{"formula": "amorphous indium gallium oxide with an atomic In:Ga ratio of 1:2", "case": "In atom (bonded to 5 O; 3.75 Å from the defect) at an O vacancy holding one H (charge -1; as H on metal; the missing O was bonded to 3 In and 1 Ga; nearest metals Ga at 1.8 Å, In at 2.2 Å, In at 2.4 Å, In at 2.7 Å and Ga at 2.8 Å)", "xc": "r²SCAN", "remark": "not checked against measurements; a learned potential made the glass; metals trap two of the electrons, and in HSE06 such forms are almost never as stable as charge +1; includes a lasting rearrangement of the glass; without the cell's charged background, about 0.2 eV higher per unit of positive charge; with the core hole its sign may differ", "initial-state In 1s binding energy relative to the average for indium in the defect-free film [eV]": 0.20, "defect-induced initial-state shift in the In 1s binding energy of the same atom [eV]": 0.13}
{"formula": "amorphous indium zinc oxide with an atomic In:Zn ratio of 2:1", "case": "In atom (bonded to 5 O; to 6 O without the defect; 2.31 Å from the defect) at an O vacancy (charge +2; the missing O was bonded to 3 In and 1 Zn; nearest metals In at 2.3 Å, In at 2.5 Å, In at 2.6 Å, In at 2.8 Å and Zn at 2.9 Å)", "xc": "r²SCAN", "remark": "not checked against measurements; a learned potential made the glass; includes a lasting rearrangement of the glass; without the cell's charged background, about 0.2 eV higher per unit of positive charge; with the core hole its sign may differ", "initial-state In 1s binding energy relative to the average for indium in the defect-free film [eV]": 0.30, "defect-induced initial-state shift in the In 1s binding energy of the same atom [eV]": 0.01}
{"formula": "In2O3 in the amorphous phase", "case": "In atom (neighbours O at 2.08, 2.10, 2.11, 2.21 and 2.22 Å; nearest metal In at 3.31 Å; 2.68 Å from the defect) at interstitial H (charge +1; as a hydroxyl; nearest metals In at 2.7 Å, In at 2.7 Å, In at 2.7 Å, In at 3.2 Å and In at 3.8 Å)", "xc": "r²SCAN", "remark": "not checked against measurements; a learned potential made the glass; the structure isn't a minimum in HSE06; without the cell's charged background, about 0.2 eV higher per unit of positive charge; with the core hole its sign may differ", "initial-state In 1s binding energy relative to the average for indium in the defect-free film [eV]": 0.36, "defect-induced initial-state shift in the In 1s binding energy of the same atom [eV]": 0.52}
{"formula": "amorphous indium gallium zinc oxide with an atomic ratio of In:Ga:Zn = 3:2:1", "case": "In atom (bonded to 6 O; 3.81 Å from the defect) at an O vacancy (charge +2; the missing O was bonded to 4 In; nearest metals In at 2.2 Å, In at 2.4 Å, In at 2.5 Å, In at 2.5 Å and In at 3.0 Å)", "xc": "r²SCAN", "remark": "not checked against measurements; a learned potential made the glass; without the cell's charged background, about 0.2 eV higher per unit of positive charge; with the core hole its sign may differ", "initial-state In 1s binding energy relative to the average for indium in the defect-free film [eV]": 0.22, "defect-induced initial-state shift in the In 1s binding energy of the same atom [eV]": 0.20}
{"formula": "amorphous indium zinc oxide with an atomic In:Zn ratio of 5:1", "case": "In atom (neighbours O at 2.07, 2.14, 2.17, 2.22 and 2.34 Å; H at 1.82 Å; nearest metal In at 3.17 Å; 1.82 Å from the defect) at interstitial H (charge -1; as H on metal; nearest metals In at 1.8 Å, In at 1.9 Å, Zn at 2.2 Å, Zn at 3.5 Å and In at 3.5 Å)", "xc": "r²SCAN", "remark": "not checked against measurements; a learned potential made the glass; usually not the lowest form at this charge; without the cell's charged background, about 0.2 eV higher per unit of positive charge; with the core hole its sign may differ", "initial-state In 1s binding energy relative to the average for indium in the defect-free film [eV]": -0.27, "defect-induced initial-state shift in the In 1s binding energy of the same atom [eV]": 0.40}
{"formula": "amorphous In-Ga oxide (In:Ga = 3:1)", "case": "In atom (bonded to 5 O; 3.82 Å from the defect) at interstitial H (charge -1; as H on metal; nearest metals Ga at 1.7 Å, In at 2.3 Å, Ga at 2.9 Å, Ga at 3.2 Å and In at 3.3 Å)", "xc": "r²SCAN", "remark": "not checked against measurements; a learned potential made the glass; usually not the lowest form at this charge; without the cell's charged background, about 0.2 eV higher per unit of positive charge; with the core hole its sign may differ", "initial-state In 1s binding energy relative to the average for indium in the defect-free film [eV]": 0.33, "defect-induced initial-state shift in the In 1s binding energy of the same atom [eV]": -0.10}
{"formula": "amorphous indium gallium zinc oxide with an atomic ratio of In:Ga:Zn = 10:1:1", "case": "In atom (bonded to 5 O; to 6 O without the defect; 2.17 Å from the defect) at an O vacancy (charge 0; the missing O was bonded to 3 In; nearest metals In at 2.1 Å, In at 2.2 Å, In at 2.8 Å, In at 3.6 Å and In at 3.6 Å)", "xc": "r²SCAN", "remark": "not checked against measurements; a learned potential made the glass; it may ionize in a larger cell; includes a lasting rearrangement of the glass; with the core hole its sign may differ", "initial-state In 1s binding energy relative to the average for indium in the defect-free film [eV]": 0.11, "defect-induced initial-state shift in the In 1s binding energy of the same atom [eV]": 0.73}
{"formula": "amorphous indium gallium oxide with an atomic In:Ga ratio of 1:1", "case": "In atom (neighbours O at 2.09, 2.12, 2.19 and 2.21 Å; H at 1.86 Å; nearest metal In at 3.33 Å; 1.86 Å from the defect) at an O vacancy holding one H (charge -1; as H on metal; the missing O was bonded to 4 In; nearest metals In at 2.0 Å, In at 2.1 Å, In at 2.3 Å, In at 2.4 Å and In at 3.8 Å)", "xc": "r²SCAN", "remark": "not checked against measurements; a learned potential made the glass; it may ionize in a larger cell; metals trap two of the electrons, and in HSE06 such forms are almost never as stable as charge +1; without the cell's charged background, about 0.2 eV higher per unit of positive charge; with the core hole its sign may differ", "initial-state In 1s binding energy relative to the average for indium in the defect-free film [eV]": 0.17, "defect-induced initial-state shift in the In 1s binding energy of the same atom [eV]": 0.36}
{"formula": "low-density a-InGaZnO4 model with ρ = 5.53 g·cm⁻³", "case": "In atom (bonded to 5 O; 3.74 Å from the defect) at an O vacancy with one H 4.3 Å away (charge +1; as H on metal; the missing O was bonded to 3 Ga and 1 Zn; the metals nearest to the vacant site are Ga at 2.1 Å, Zn at 2.2 Å, Ga at 2.4 Å, Ga at 2.5 Å and Ga at 3.1 Å)", "xc": "r²SCAN", "remark": "not checked against measurements; a learned potential made the glass; the structure isn't a minimum in HSE06; without the cell's charged background, about 0.2 eV higher per unit of positive charge; with the core hole its sign may differ", "initial-state In 1s binding energy relative to the average for indium in the defect-free film [eV]": 0.20, "defect-induced initial-state shift in the In 1s binding energy of the same atom [eV]": 0.20}
{"formula": "amorphous indium zinc oxide with an atomic In:Zn ratio of 1:2", "case": "In atom (bonded to 6 O; 3.56 Å from the defect) at an O vacancy (charge +2; the missing O was bonded to 4 Zn; nearest metals Zn at 2.0 Å, Zn at 2.1 Å, Zn at 2.3 Å, Zn at 2.5 Å and Zn at 3.5 Å)", "xc": "r²SCAN", "remark": "not checked against measurements; a learned potential made the glass; includes a lasting rearrangement of the glass; without the cell's charged background, about 0.2 eV higher per unit of positive charge; with the core hole its sign may differ", "initial-state In 1s binding energy relative to the average for indium in the defect-free film [eV]": -0.02, "defect-induced initial-state shift in the In 1s binding energy of the same atom [eV]": -0.07}
{"formula": "amorphous indium gallium zinc oxide with an atomic ratio of In:Ga:Zn = 4:2:3", "case": "In atom (bonded to 5 O; 3.19 Å from the defect) at an O vacancy holding one H (charge -1; as H on metal; the missing O was bonded to 1 In, 1 Ga and 2 Zn; nearest metals Ga at 1.7 Å, Zn at 1.9 Å, Zn at 1.9 Å, In at 2.6 Å and Ga at 3.2 Å)", "xc": "r²SCAN", "remark": "not checked against measurements; a learned potential made the glass; metals trap two of the electrons, and in HSE06 such forms are almost never as stable as charge +1; without the cell's charged background, about 0.2 eV higher per unit of positive charge; with the core hole its sign may differ", "initial-state In 1s binding energy relative to the average for indium in the defect-free film [eV]": -0.10, "defect-induced initial-state shift in the In 1s binding energy of the same atom [eV]": 0.00}
{"formula": "amorphous indium gallium zinc oxide with an atomic ratio of In:Ga:Zn = 3:1:2", "case": "In atom (bonded to 5 O; 3.40 Å from the defect) at interstitial H (charge -1; as a hydroxyl; nearest metals Ga at 2.3 Å, Zn at 2.6 Å, In at 2.7 Å, Ga at 2.8 Å and In at 2.8 Å)", "xc": "r²SCAN", "remark": "not checked against measurements; a learned potential made the glass; it may ionize in a larger cell; metals trap two of the electrons, and in HSE06 such forms are almost never as stable as charge +1; without the cell's charged background, about 0.2 eV higher per unit of positive charge; with the core hole its sign may differ", "initial-state In 1s binding energy relative to the average for indium in the defect-free film [eV]": 0.34, "defect-induced initial-state shift in the In 1s binding energy of the same atom [eV]": 0.02}
{"formula": "amorphous In-Ga-Zn oxide (In:Ga:Zn = 3:1:1)", "case": "In atom (bonded to 5 O; to 4 O without the defect; 3.85 Å from the defect) at interstitial H (charge -1; as a hydroxyl; nearest metals Ga at 2.5 Å, In at 2.6 Å, In at 2.6 Å, Ga at 2.6 Å and In at 3.1 Å)", "xc": "r²SCAN", "remark": "not checked against measurements; a learned potential made the glass; metals trap two of the electrons, and in HSE06 such forms are almost never as stable as charge +1; without the cell's charged background, about 0.2 eV higher per unit of positive charge; with the core hole its sign may differ", "initial-state In 1s binding energy relative to the average for indium in the defect-free film [eV]": -0.07, "defect-induced initial-state shift in the In 1s binding energy of the same atom [eV]": 0.05}
{"formula": "amorphous indium gallium zinc oxide with an atomic ratio of In:Ga:Zn = 2:1:1", "case": "In atom (bonded to 5 O; 2.69 Å from the defect) at interstitial H (charge -1; as H on metal; nearest metals In at 1.8 Å, In at 2.7 Å, Zn at 2.8 Å, Zn at 2.9 Å and Zn at 3.5 Å)", "xc": "r²SCAN", "remark": "not checked against measurements; a learned potential made the glass; usually not the lowest form at this charge; without the cell's charged background, about 0.2 eV higher per unit of positive charge; with the core hole its sign may differ", "initial-state In 1s binding energy relative to the average for indium in the defect-free film [eV]": 0.16, "defect-induced initial-state shift in the In 1s binding energy of the same atom [eV]": 0.16}
{"formula": "amorphous indium gallium zinc oxide with an atomic ratio of In:Ga:Zn = 1:3:2", "case": "In atom (neighbours O at 2.03, 2.15, 2.24, 2.35 and 2.53 Å; H at 1.88 Å; nearest metal Zn at 3.10 Å; 1.86 Å from the defect) at an O vacancy holding one H (charge +1; as H on metal; the missing O was bonded to 2 In and 1 Ga; nearest metals In at 1.9 Å, In at 2.1 Å, Ga at 2.8 Å, Zn at 3.3 Å and Ga at 3.4 Å)", "xc": "r²SCAN", "remark": "not checked against measurements; a learned potential made the glass; without the cell's charged background, about 0.2 eV higher per unit of positive charge; with the core hole its sign may differ", "initial-state In 1s binding energy relative to the average for indium in the defect-free film [eV]": 0.54, "defect-induced initial-state shift in the In 1s binding energy of the same atom [eV]": 0.62}
{"formula": "amorphous In-Ga-Zn oxide (In:Ga:Zn = 4:1:1)", "case": "In atom (bonded to 6 O; 2.87 Å from the defect) at interstitial H (charge +1; as a hydroxyl; nearest metals In at 2.7 Å, Zn at 2.7 Å, Zn at 2.8 Å, In at 2.8 Å and In at 2.9 Å)", "xc": "r²SCAN", "remark": "not checked against measurements; a learned potential made the glass; without the cell's charged background, about 0.2 eV higher per unit of positive charge; with the core hole its sign may differ", "initial-state In 1s binding energy relative to the average for indium in the defect-free film [eV]": 0.20, "defect-induced initial-state shift in the In 1s binding energy of the same atom [eV]": 0.25}
{"formula": "amorphous indium gallium zinc oxide with an atomic ratio of In:Ga:Zn = 2:3:1", "case": "In atom (bonded to 4 O and 1 H; to 5 O without the defect; 2.13 Å from the defect) at an O vacancy holding one H (charge +1; as H on metal; the missing O was bonded to 3 In; nearest metals In at 2.0 Å, In at 2.1 Å, In at 2.4 Å, Ga at 3.1 Å and Zn at 3.3 Å)", "xc": "r²SCAN", "remark": "not checked against measurements; a learned potential made the glass; without the cell's charged background, about 0.2 eV higher per unit of positive charge; with the core hole its sign may differ", "initial-state In 1s binding energy relative to the average for indium in the defect-free film [eV]": 0.15, "defect-induced initial-state shift in the In 1s binding energy of the same atom [eV]": 0.51}
{"formula": "amorphous In-Ga oxide (In:Ga = 1:5)", "case": "In atom (bonded to 5 O and 1 H; to 5 O without the defect; 2.17 Å from the defect) at an O vacancy with one H 3.0 Å away (charge -1; as H on metal; the missing O was bonded to 3 Ga; the metals nearest to the vacant site are Ga at 1.4 Å, Ga at 1.7 Å, Ga at 2.2 Å, Ga at 3.5 Å and Ga at 3.5 Å)", "xc": "r²SCAN", "remark": "not checked against measurements; a learned potential made the glass; metals trap two of the electrons, and in HSE06 such forms are almost never as stable as charge +1; includes a lasting rearrangement of the glass; without the cell's charged background, about 0.2 eV higher per unit of positive charge; with the core hole its sign may differ", "initial-state In 1s binding energy relative to the average for indium in the defect-free film [eV]": 0.34, "defect-induced initial-state shift in the In 1s binding energy of the same atom [eV]": -0.07}
{"formula": "amorphous indium gallium zinc oxide with an atomic ratio of In:Ga:Zn = 1:2:1", "case": "In atom (bonded to 4 O; 3.86 Å from the defect) at an O vacancy (charge 0; the missing O was bonded to 1 In and 2 Ga; nearest metals Ga at 1.5 Å, Ga at 1.8 Å, In at 2.9 Å, In at 2.9 Å and Zn at 3.2 Å)", "xc": "r²SCAN", "remark": "not checked against measurements; a learned potential made the glass; with the core hole its sign may differ", "initial-state In 1s binding energy relative to the average for indium in the defect-free film [eV]": -0.19, "defect-induced initial-state shift in the In 1s binding energy of the same atom [eV]": 0.11}
{"formula": "amorphous indium gallium zinc oxide with an atomic ratio of In:Ga:Zn = 5:1:6", "case": "In atom (neighbours O at 2.00, 2.04, 2.06 and 2.18 Å; nearest metal In at 3.30 Å; 2.56 Å from the defect) at interstitial H (charge +1; as a hydroxyl; nearest metals Zn at 2.4 Å, Zn at 2.4 Å, In at 2.6 Å, Ga at 2.7 Å and In at 2.9 Å)", "xc": "r²SCAN", "remark": "not checked against measurements; a learned potential made the glass; without the cell's charged background, about 0.2 eV higher per unit of positive charge; with the core hole its sign may differ", "initial-state In 1s binding energy relative to the average for indium in the defect-free film [eV]": 0.46, "defect-induced initial-state shift in the In 1s binding energy of the same atom [eV]": 0.55}
{"formula": "amorphous In-Ga oxide (In:Ga = 2:1)", "case": "In atom (bonded to 5 O; 2.63 Å from the defect) at interstitial H (charge -1; as a hydroxyl; nearest metals In at 2.6 Å, In at 2.6 Å, In at 2.8 Å, In at 2.9 Å and In at 3.3 Å)", "xc": "r²SCAN", "remark": "not checked against measurements; a learned potential made the glass; metals trap two of the electrons, and in HSE06 such forms are almost never as stable as charge +1; without the cell's charged background, about 0.2 eV higher per unit of positive charge; with the core hole its sign may differ", "initial-state In 1s binding energy relative to the average for indium in the defect-free film [eV]": -0.41, "defect-induced initial-state shift in the In 1s binding energy of the same atom [eV]": 0.48}
{"formula": "amorphous indium zinc oxide with an atomic In:Zn ratio of 1:5", "case": "In atom (bonded to 5 O; 2.62 Å from the defect) at interstitial H (charge -1; as a hydroxyl; nearest metals Zn at 2.3 Å, Zn at 2.3 Å, Zn at 2.6 Å, In at 2.6 Å and In at 2.6 Å)", "xc": "r²SCAN", "remark": "not checked against measurements; a learned potential made the glass; metals trap two of the electrons, and in HSE06 such forms are almost never as stable as charge +1; without the cell's charged background, about 0.2 eV higher per unit of positive charge; with the core hole its sign may differ", "initial-state In 1s binding energy relative to the average for indium in the defect-free film [eV]": 0.62, "defect-induced initial-state shift in the In 1s binding energy of the same atom [eV]": 0.36}
{"formula": "amorphous In-Zn oxide (In:Zn = 1:3)", "case": "In atom (bonded to 6 O; 3.16 Å from the defect) at an O vacancy with one H 3.5 Å away (charge -1; as H on metal; the missing O was bonded to 1 In and 3 Zn; the metals nearest to the vacant site are Zn at 1.5 Å, Zn at 2.0 Å, Zn at 2.1 Å, In at 2.1 Å and In at 3.5 Å)", "xc": "r²SCAN", "remark": "not checked against measurements; a learned potential made the glass; it may ionize in a larger cell; metals trap two of the electrons, and in HSE06 such forms are almost never as stable as charge +1; without the cell's charged background, about 0.2 eV higher per unit of positive charge; with the core hole its sign may differ", "initial-state In 1s binding energy relative to the average for indium in the defect-free film [eV]": 0.15, "defect-induced initial-state shift in the In 1s binding energy of the same atom [eV]": 0.16}